Calculated properties

According to rev-vdW-DF2, H substituting for one Mo atom at a depth of 1.4 Å in Mo(100) (H against the vacancy wall, formation of the vacancy counted) (remark: metastable, as a structure with a displaced host atom lies over 1 eV lower) has a z(H) − z(top atoms of clean surface) of 0.83 angstrom, a displacement Δr of H from its nominal lattice site of 2.35 angstrom, a distance between H and the closest Mo atom of 1.98 angstrom, an AIM atomic charge q_H of -0.43 e and a maximum atomic displacement d_max in the host of 1.07 angstrom.
According to rev-vdW-DF2, H substituting for one Cu atom at a depth of 5.4 Å in Cu(100) (H against the vacancy wall, formation of the vacancy counted) has a z(H) − z(top atoms of clean surface) of -7.08 angstrom, a displacement Δr of H from its nominal lattice site of 1.72 angstrom, a distance between H and the closest Cu atom of 1.82 angstrom, an AIM atomic charge q_H of -0.21 e and a maximum atomic displacement d_max in the host of 0.03 angstrom.
At the rev-vdW-DF2 level, subsurface interstitial H under the Ti(0001) surface (1.9 H atoms/nm², most stable site 2.15 to 4.3 Å deep) (remark: magnetic, but relaxed without spin) shows a z(H) − z(top atoms of clean surface) of -3.37 angstrom, a distance between H and the closest Ti atom of 2.07 angstrom and an AIM atomic charge q_H of -0.70 e.
According to rev-vdW-DF2, subsurface interstitial H under the Si-terminated PtSi(011) surface (axes b < a < c, the most weakly bound atom of an adsorbed layer of 10.1 H atoms/nm² (8 per cell), with the others left on the surface, most stable site up to 2.37 Å deep) has a z(H) − z(top atoms of clean surface) of -2.93 angstrom, a distance between H and the closest Si atom of 1.63 angstrom, a distance between H and the closest Pt atom of 1.83 angstrom, a distance from H to its nearest H neighbor in the adlayer of 4.26 angstrom and an AIM atomic charge q_H of -0.39 e.